the reaction Ru(CH2CHCHCH2)(PhEt)* → Ru(CH2CHCHCH2)* + PhEt* on Ru(0001) precovered with 7.5 H per nm² (1.59 nm² cell, PhEt: ethylbenzene) was studied in RPBE//rev-vdW-DF2 (remark: the barrier may be far too high, as the path may not begin at the reactant's lowest pose), where its activation barrier from the adsorbed reactant equals 0.56 eV, its energy of the transition state relative to the gas-phase reactant equals 0.32 eV and its energy of the transition state less that on the clean surface, both relative to the gas equals 0.64 eV.

Within RPBE//rev-vdW-DF2, AlCl3(a) → AlCl2(a) + Cl(a) on the Mo(111) facet (remark: it probably has a faster way to split) is found to have an activation barrier from the adsorbed reactant of 0.38 eV and an energy of the transition state relative to the gas-phase reactant of -2.48 eV.

the reaction CH3OH* → CH3O* + H* on Ir(211) was studied in rev-vdW-DF2 (remark: this method missed its lab check), where its activation barrier from the adsorbed reactant equals 0.55 eV and its energy of the transition state relative to the gas-phase reactant equals -0.36 eV.

Within r2SCAN+rVV10//rev-vdW-DF2, the dissociation of adsorbed TiBr3 into adsorbed TiBr2 and Br on Si/Ti-terminated C54 TiSi2(131) (a < b < c setting) (remark: the same calculation in rev-vdW-DF2 missed its lab check) is found to have an activation barrier from the adsorbed reactant of 0.56 eV.

dissociation of adsorbed CH3CCH2 into adsorbed CH2CCH2 and an adsorbed H atom on Ni-terminated δ-Ni2Si(100) (axes b < a < c) was studied in r2SCAN+rVV10//rev-vdW-DF2 (remark: the same calculation in rev-vdW-DF2 missed its lab check), where its activation barrier from the adsorbed reactant equals 0.88 eV.

the reaction TiCp2* → Ti(Cp)* + (Cp)* on Al-terminated Al3Ti(110) was studied in optB88-vdW//rev-vdW-DF2 (remark: the same calculation in rev-vdW-DF2 missed its lab check; a bond is so stretched that an adsorbate may be little more than its pieces), where its activation barrier from the adsorbed reactant equals 0.08 eV.

Within r2SCAN+rVV10//rev-vdW-DF2, loss of one O atom from adsorbed OSiO to the surface, forming SiO* and O*, on Al-terminated CuAl2(001) (θ phase) (remark: the same calculation in rev-vdW-DF2 missed its lab check; the surface itself rearranges) is found to have an activation barrier from the adsorbed reactant of 0.79 eV.

Within RPBE//rev-vdW-DF2, AlCl2(a) → AlCl(a) + Cl(a) on the Rh(211) facet (remark: the top lies below the separated reactants or products) is found to have an activation barrier from the adsorbed reactant of -0.07 eV.

Within r2SCAN+rVV10//rev-vdW-DF2, CH2N(ads) → CH2(ads) + N(ads) on Al-terminated Al3Ta(110) (remark: the same calculation in rev-vdW-DF2 missed its lab check) is found to have an activation barrier from the adsorbed reactant of 1.27 eV.

the formation of cyclo[CH(SiH)CHCHCHCH]* and H* from cyclo[CH(SiH2)CHCHCHCH]* on the Sc/Si-terminated ScSi(010) slab (bulk axes c < a < b) was studied in optB88-vdW//rev-vdW-DF2 (remark: the same calculation in rev-vdW-DF2 missed its lab check; the program warned about an electronic state), where its activation barrier from the adsorbed reactant equals 0.73 eV.

Within optB88-vdW//rev-vdW-DF2, CH2CHO(a) → CHCHO(a) + H(a) on the W(110) facet (remark: the same calculation in rev-vdW-DF2 missed its lab check) is found to have an activation barrier from the adsorbed reactant of 0.46 eV.

Within RPBE//rev-vdW-DF2, the reaction RuF4* → RuF3* + F* on Al-terminated RuAl(100) precovered with 11.2 F per nm² (simulation cell of 1.07 nm² in the surface plane) (remark: the surface itself rearranges; the layer rearranges into a higher form than its reference, and a lower one may exist) is found to have an activation barrier from the adsorbed reactant of 0.77 eV, a reverse activation barrier from the separately adsorbed products of 0.67 eV and an energy of the transition state less that on the clean surface, both relative to the gas of 4.85 eV.

CHC* dissociation to CH* and C* over Si-terminated tetragonal MoSi2 (112) was studied in rev-vdW-DF2 (remark: this method missed its lab check; a much lower path may exist), where its activation barrier from the adsorbed reactant equals 2.09 eV.

Within rev-vdW-DF2, Al(CH3)Br2* ⟶ Al(CH3)Br* + Br* at the Al-terminated (110) facet of γ-phase TiAl (remark: this method missed its lab check) is found to have an activation barrier from the adsorbed reactant of 0.11 eV and an energy of the transition state relative to the gas-phase reactant of -1.69 eV.

Within RPBE//rev-vdW-DF2, the reaction SiCH2CHCH2* → CH2CHCH2* + Si* on Si-terminated CoSi2(111) is found to have an activation barrier from the adsorbed reactant of 0.77 eV.

Within optB88-vdW//rev-vdW-DF2, Mo(NH)F4* decomposition to MoNF4* + H* over Mo/N-terminated β-Mo2N(001) (remark: the same calculation in rev-vdW-DF2 missed its lab check) is found to have an activation barrier from the adsorbed reactant of 1.38 eV.

the splitting of adsorbed CH into C and H adatoms on Al/Sc-terminated Al3Sc(111) was studied in RPBE//rev-vdW-DF2, where its activation barrier from the adsorbed reactant equals 1.54 eV.

Within rev-vdW-DF2, the surface reaction Ni(CO)2_ads → Ni(CO)_ads + CO_ads on NiSi2(111), Si termination (remark: this method missed its lab check) is found to have an activation barrier from the adsorbed reactant of 0.72 eV.

the reaction MoH2Cp2* → MoH2(cyclo[CCHCHCHCH])(Cp)* + H* on Si-terminated Mo3Si(110) was studied in r2SCAN+rVV10//rev-vdW-DF2 (remark: the same calculation in rev-vdW-DF2 missed its lab check), where its activation barrier from the adsorbed reactant equals 0.20 eV and its energy of the transition state relative to the gas-phase reactant equals -1.25 eV.

Ti(CH3)(NH3)Cl3(a) → Ti(CH3)(NH2)Cl3(a) + H(a) on TiN(100)-N/Ti was studied in rev-vdW-DF2 (remark: this method missed its lab check), where its activation barrier from the adsorbed reactant equals 1.41 eV.

CH2CC(ads) → CHCC(ads) + H(ads) on Si-terminated NbSi2(10-12) was studied in rev-vdW-DF2 (remark: this method missed its lab check), where its activation barrier from the adsorbed reactant equals 0.82 eV.

the reaction CoH(PF3)4* → CoH(PF3)3* + PF3* on Al/Co-terminated CoAl(110) was studied in rev-vdW-DF2 (remark: this method missed its lab check; only an estimate, as no saddle converged; a reactant or product has no intact minimum; further bonds break past the saddle), where its activation barrier from the adsorbed reactant equals 1.19 eV and its energy of the transition state relative to the gas-phase reactant equals 0.65 eV.

Within RPBE//rev-vdW-DF2, the reaction CNH2* → CNH* + H* on Al/Ir-terminated IrAl(110) is found to have an activation barrier from the adsorbed reactant of 1.34 eV.

Within rev-vdW-DF2, the reaction AlH2(iPr-amd)* → AlH(iPr-amd)* + H* on Cu(111) (iPr-amd: N,N'-diisopropylacetamidinate) (remark: this method missed its lab check) is found to have an activation barrier from the adsorbed reactant of 0.02 eV and an energy of the transition state relative to the gas-phase reactant of -1.76 eV.

Within optB88-vdW//rev-vdW-DF2, the reaction TaCpN* → TaN* + (Cp)* on N-terminated ε-TaN(10-11) (remark: the same calculation in rev-vdW-DF2 missed its lab check) is found to have an activation barrier from the adsorbed reactant of 2.41 eV.

Within rev-vdW-DF2, CH2NH2(a) → CH2NH(a) + H(a) on the Ni(111) facet (remark: this method missed its lab check) is found to have an activation barrier from the adsorbed reactant of 1.14 eV.

Within optB88-vdW//rev-vdW-DF2, CH3CCHC(CH3)O(a) → CH3CCHCCH3(a) + O(a) on NiAl(110)-Al/Ni (remark: the same calculation in rev-vdW-DF2 missed its lab check) is found to have an activation barrier from the adsorbed reactant of 0.37 eV.